Simulation summary

| crystal | symmetry | case | functional | remark | result |
|---|---|---|---|---|---|
| Cu2GeP2 | I-42d, #122 | in the Cu2SiP2 lattice | rSCAN | - | DOS within ~0.2 eV of E_F 0.037 states/eV per atom |
| KMgBiCl6 | P312 | at 3 GPa | DD-RSH-CAM | - | calculated bandgap 6.19 eV |
| Ga2Te2ClBr | P-1, #2 | P-1 ordering, 100% unlike pairs | r²SCAN+D3(BJ) | - | V/N 32.0 Å³/atom |
| intermetallic IrMn | P4/mmm, #123 | +1.2% shear deformation between [110] and [001] | r2SCAN | - | DOS within ~0.4 eV of E_F 1.107 states/eV per atom; ΔE vs. the undeformed cell 0.952 meV/atom; shear stress τ 1.848 GPa |
| Ru2Co8Ni | C2/m | - | r2SCAN | - | DOS within ~0.4 eV of E_F 0.885 states/eV per atom; spin polarisation near the Fermi level -54.96 %; maximum spin magnetic moment on a single atom 2.009 μ_B |
| intermetallic TiOsFeAl | F-43m, #216 | +3.6% (001) biaxial strain | LDA | - | DOS within ~0.2 eV of E_F 0.905 states/eV per atom; ⟨v_F⟩ 2.650 10⁵ m/s; spin polarisation near the Fermi level -34.49 %; maximum spin magnetic moment on a single atom 0.630 μ_B; magnetocrystalline anisotropy K per atom (K > 0 for an easy axis) -0.215 meV/atom; magnetocrystalline anisotropy energy density (positive for an easy axis) -2.604 MJ/m³ |
| gallium aluminum nitride (GaAlN2) | P-3m1, #164 | - | LDA | doubtful: it includes the strain energy of another functional's geometry | formation energy per atom -1.25 eV atom⁻¹ |
| Nb2TiTa5 | Imm2 | - | HSE06 | doubtful: it includes the strain energy of another functional's geometry | formation energy per atom 0.02 eV atom⁻¹ |
| TlGaF6 | R-3 | - | r2SCAN | doubtful | orientationally averaged effective hole mass (harmonic average) 2.789 m_e |
| intermetallic Hf4Co | Ibam, #72 | - | PBEsol | - | V/N 19.2 Å³/atom |
| Ga5B3N7Sb | P3m1, #156 | - | rVV10 | without LO-TO splitting | highest-frequency Γ mode without LO–TO splitting 1149 cm⁻¹ |
| AlAgClBr3 | P1, #1 | - | r2SCAN | - | m_e* 0.41 m_e |
| Sc5Rh4Pd | P4/mmm | - | MACE-MPA-0 (machine-learned potential) | - | bulk modulus B_0 127 GPa |
| titanium tungsten selenide (Ti2WSe6) | C2/m, #12 | - | rev-vdW-DF2 | - | formation energy per atom -0.85 eV atom⁻¹ |
| intermetallic MnFe8Pt2Pd | Amm2, #38 | - | MACE-MPA-0 (machine-learned potential) | not the ground state | formation energy per atom -0.03 eV atom⁻¹ |
| CrHf4CN4 | I4mm, #107 | - | HSE06 | - | magnetization M 0.32 Bohr magnetons per atom |